DFT results

compound & system & method & remark & Bader partial charge on the cobalt atom [e] & total Bader charge on the ligands [e] & outward shift of the Co atom [Å] & length of the shortest bond between Co and a surface atom [Å] & number of surface bonds retained by the Co atom \\
\hline
CoCl2(10-14) with one added CoCl2 unit & added Co atom (originally bonded to 4 Cl) carrying 1 TMEDA (TMEDA = tetramethylethylenediamine), 1.49 nm² cell & r2SCAN+rVV10 & - & 1.19 & 0.22 & 1.03 & 2.27 & 3 \\
Co(0001) with an adatom & added Co atom (originally bonded to 3 Co) carrying 3 CO, 1.31 nm² cell & r2SCAN+rVV10 & a state may be metastable & 0.70 & -2.06 & 0.33 & 2.38 & 1 \\